We ran r²SCAN on Hf2Nb3AlGeSi2 (Pnma) and found that its G-modulus is 104 GPa and its elastic modulus is 258 GPa. When SrLaAlO4 (strontium lanthanum aluminate) (Cmcm) is calculated with r²SCAN, the G-modulus is 90 GPa and the elastic modulus is 227 GPa. When Mo6ZnGa5C3 (Cmc21) is calculated with r²SCAN, the G-modulus is 86 GPa and the elastic modulus is 219 GPa. When RhSn intermetallic (P213) is calculated with r²SCAN, the G-modulus is 62 GPa and the elastic modulus is 165 GPa. We ran r²SCAN on MgPt2Cu intermetallic (P4/mmm) and found that its G-modulus is 70 GPa and its elastic modulus is 185 GPa. When TlCu(SO4)(OH) (P21/m) is calculated with r2SCAN+U+rVV10, the G-modulus is 15 GPa and the elastic modulus is 40 GPa. We ran GGA-PBEsol on calcium aluminum germanide (Ca7Al4Ge6) (Cmmm) and found that its G-modulus is 36 GPa and its elastic modulus is 88 GPa. We ran GGA-PBEsol on tantalum molybdenum carbide (TaMo4C5) (P63/mmc) and found that its G-modulus is 224 GPa and its elastic modulus is 557 GPa.